## Xe [Fm-3m]
MS2 results
CBM effective mass: 0.47 m_e

## Y2TiHf3Ir6 [Immm]
HSE06 results
calculated electronic band gap: 0.00 eV